DFT results

Task: estimate the r²SCAN+rVV10 result for B2SO6 (space group C2).
Answer: lowest optical phonon frequency 49 cm^-1, highest zone-centre phonon wavenumber with the longitudinal-optical (LO) correction 1566 cm^-1, total width of the hyperbolic bands 646 cm^-1 and frequency of the softest polar mode 545 cm^-1

Q: What does r²SCAN+rVV10 give for the radium platinum selenide Ra4PtSe3 (space group Pm-3m)?
A: The lowest optical phonon frequency is 35 cm^-1 and the highest zone-centre phonon wavenumber with the longitudinal-optical (LO) correction is 149 cm^-1.

Task: estimate the r²SCAN+rVV10 result for ZrOF2·3H2O (space group Cmcm).
Answer: lowest optical phonon frequency 68 cm^-1 and highest zone-centre phonon wavenumber with the longitudinal-optical (LO) correction 3724 cm^-1

Task: estimate the r²SCAN+rVV10 result for Cs4Cu3Cd5Sb15 (space group R3).
Answer: lowest optical phonon frequency 33 cm^-1, highest zone-centre phonon wavenumber with the longitudinal-optical (LO) correction 198 cm^-1 and frequency ω for in-phase motion of cesium and its periodic copies 55 cm^-1

Task: estimate the r²SCAN+rVV10 result for KNbB2O6 (space group Cc).
Answer: lowest optical phonon frequency 46 cm^-1, highest zone-centre phonon wavenumber with the longitudinal-optical (LO) correction 1521 cm^-1, total width of the hyperbolic bands 780 cm^-1 and frequency of the softest polar mode 46 cm^-1

Q: What does r²SCAN+rVV10 give for cubic KZnF3?
A: The lowest optical phonon frequency is 137 cm^-1, the highest zone-centre phonon wavenumber with the longitudinal-optical (LO) correction is 512 cm^-1 and the frequency ω for in-phase motion of potassium and its periodic copies is 135 cm^-1.

Q: What does r²SCAN+rVV10 give for Cs2HfCl4F2 (space group C2/m)?
A: The lowest optical phonon frequency is 42 cm^-1 and the highest zone-centre phonon wavenumber with the longitudinal-optical (LO) correction is 545 cm^-1.

Q: What does r²SCAN+rVV10 give for epsilon-MoO3?
A: The lowest optical phonon frequency is 99 cm^-1 and the highest zone-centre phonon wavenumber with the longitudinal-optical (LO) correction is 1061 cm^-1.

Q: What does r²SCAN+rVV10 give for SrC4O4 (space group P4/m)?
A: The lowest optical phonon frequency is 89 cm^-1, the highest zone-centre phonon wavenumber with the longitudinal-optical (LO) correction is 1841 cm^-1, the total width of the hyperbolic bands is 282 cm^-1 and the frequency of the softest polar mode is 143 cm^-1.

Task: estimate the r²SCAN+rVV10 result for MoO2Br2 (space group Cc).
Answer: lowest optical phonon frequency 50 cm^-1 and highest zone-centre phonon wavenumber with the longitudinal-optical (LO) correction 944 cm^-1

Task: estimate the r²SCAN+rVV10 result for AuGeSb2Se5 (space group P2/m).
Answer: lowest optical phonon frequency -28 cm^-1 and highest zone-centre phonon wavenumber with the longitudinal-optical (LO) correction 241 cm^-1

Task: estimate the r²SCAN+rVV10 result for beta-TeO3.
Answer: lowest optical phonon frequency 227 cm^-1, highest zone-centre phonon wavenumber with the longitudinal-optical (LO) correction 878 cm^-1 and total width of the hyperbolic bands 214 cm^-1

Task: estimate the r²SCAN+rVV10 result for NaICl4 (space group I4/mcm).
Answer: lowest optical phonon frequency 59 cm^-1, highest zone-centre phonon wavenumber with the longitudinal-optical (LO) correction 310 cm^-1 and frequency ω for in-phase motion of sodium and its periodic copies 115 cm^-1

Task: estimate the r²SCAN+rVV10 result for Be(N3)Br (space group C2/m).
Answer: lowest optical phonon frequency 43 cm^-1, highest zone-centre phonon wavenumber with the longitudinal-optical (LO) correction 2416 cm^-1, total width of the hyperbolic bands 393 cm^-1 and frequency of the softest polar mode 294 cm^-1

Q: What does r²SCAN+rVV10 give for the potassium magnesium bromide KMgBr3 (space group Cmcm)?
A: The lowest optical phonon frequency is 59 cm^-1, the highest zone-centre phonon wavenumber with the longitudinal-optical (LO) correction is 297 cm^-1 and the total width of the hyperbolic bands is 148 cm^-1.

Task: estimate the r²SCAN+rVV10 result for In2O2(C4O4) (space group C2/m).
Answer: lowest optical phonon frequency 45 cm^-1, highest zone-centre phonon wavenumber with the longitudinal-optical (LO) correction 1836 cm^-1, total width of the hyperbolic bands 517 cm^-1 and frequency of the softest polar mode 59 cm^-1